Q: What does MACE-MPA-0 (machine-learned potential) give for RuCo2Ni (P3m1)?
A: The volume is 11.8 Å^3/atom.